Formula & Symmetry & System & Theory & Remark & Result \\
\hline
TaNbCrRu & P4mm & (110) surface plane, slab thickness = 10.9 Å & DFT (LDA) & doubtful: it includes the strain energy of another functional's geometry & surface energy σ 3.08 J m⁻² \\
CaBiSbO$_6$ & P312 & - & DFT-PBEsol & - & mean atomic volume 14.0 A^3/atom \\
Mg2Pd5Al & Pbam & - & hybrid DFT (HSE06) & - & electronic density of states near the Fermi level (within about 0.4 eV) 0.178 states/eV per atom \\
ZrSn2SSe5 & Cm & - & rVV10 & - & calculated energy band gap 0.00 eV \\
ytterbium dibromide & Pnnm & (010) surface plane, slab thickness = 6.8 Å & DFT-PBEsol & 4f levels left out & CBM depth below vacuum 2.80 eV \\
Nb3AuN & R-3m & In substituting for Au, 1 in 7 & TM & - & electronic density of states near the Fermi level (within about 0.4 eV) 0.767 states/eV per atom \\
CaIrPtSi$_2$ & P4/nmm & neutral Pt-on-Ir antisite defect, 30-site supercell & DFT-PBEsol & - & electronic density of states near the Fermi level (within about 0.4 eV) 0.352 states/eV per atom \\
K$_3$InBr$_4$ & I4/mmm & (100) surface plane, slab thickness = 6.5 Å & hybrid DFT (HSE06) & - & ionisation energy 5.22 eV \\
MgVCo2 & P4/mmm & (110) surface, 8.1 Å film & r²SCAN+rVV10 & doubtful & electronic density of states near the Fermi level (within about 0.2 eV) 0.735 states/eV per atom; spin polarization around the Fermi energy -29.12 %; maximum spin magnetic moment on a single atom 1.408 Bohr magnetons \\
HfPd$_2$Cu & I4/mmm & - & r²SCAN+SOC & - & electronic density of states near the Fermi level (within about 0.2 eV) 0.360 states/eV per atom; mean Fermi speed 5.578 10⁵ m/s \\
hexagonal YGaO3 & P63cm & Sr substituting for Y (site 1 of 2), 1 in 6 & hybrid DFT (HSE06) & - & calculated maximum bandgap in the neighbourhood of the Fermi energy 3.418 eV; total spin magnetic moment of the cell 1 Bohr magnetons; maximum spin magnetic moment on a single atom 0.335 Bohr magnetons \\
Co$_4$Se$_4$Br$_3$Cl & P1 & - & rVV10 & doubtful: it relaxed to a cell whose proportions differ from the given one's by over 8% & bulk modulus K 39 GPa \\
HfIrGe & P63mc & (11-20) surface, 10.6 Å film & DFT-PBEsol & doubtful: the cells may differ in a second way, such as a distortion that only some of them made, so their differences needn't come from the stated change & surface energy σ 1.56 J m⁻² \\
AgSnMnTe$_3$ & P2$_1$/m & - & hybrid DFT (HSE06) & - & calculated energy band gap 0.00 eV \\
In$_4$TeSe$_2$S & Pm & Sn at the In position (site 4 of 8), sublattice concentration 1/16 & rVV10 & doubtful: the moment doesn't fit the electron count, so bands are partly filled on this k-mesh & calculated HOMO-LUMO energy gap ΔE$_{HL}$ 0.000 eV \\
Sr$_3$AlO$_4$F & I4/mcm & Cd at the Al position, sublattice concentration 1/4 & PET-OMat-S (machine-learned potential) & - & substitution energy E$_{sub}$ 6.91 eV \\
FePt$_2$Ni$_9$ & P4/mmm & Co at the Pt position, sublattice concentration 1/8 & DFT (r2SCAN) & - & lattice parameter a 3.584 Å; cell length c 10.70 Å; mean distance between the dopant and its 12 nearest neighbours 2.505 Å; ΔV/V (per-atom volumes) -0.799 % \\
Ag$_3$SnSe$_3$ & R$\bar{3}$ & neutral Sn-on-Ag antisite defect, 28-site supercell, all Δμ = 0 relative to the elemental phases & hybrid DFT (HSE06) & doubtful: it includes the strain energy of another functional's geometry & E$_f$ -0.72 eV \\
YScPd$_4$Sn$_2$ & R$\bar{3}$m & In at the Sn position, sublattice concentration 1/8 & HISS & - & electronic density of states near the Fermi level (within about 0.4 eV) 0.348 states/eV per atom \\
Y$_4$N$_3$ & Pm$\bar{3}$m & C at the N position, sublattice concentration 1/24 & hybrid DFT (HSE06) & - & electronic density of states near the Fermi level (within about 0.4 eV) 0.281 states/eV per atom \\
Ag2CuAl9 & P-3 & - & DFT (LDA) & - & electronic density of states near the Fermi level (within about 0.4 eV) 0.355 states/eV per atom \\
diyttrium triselenide & C2/c & (010) surface plane, slab thickness = 6.0 Å & hybrid DFT (HSE06) & - & surface energy σ 0.47 J m⁻² \\
BiSb$_3$O$_2$S$_4$ & Cm & - & WC & - & formation energy from the elements -0.69 eV per atom \\
RbNaMgCdBi$_2$ & Pmm2 & - & DFT (r2SCAN) & doubtful: the gap is so narrow that the bands may be crossed or inverted & calculated energy band gap 0.12 eV \\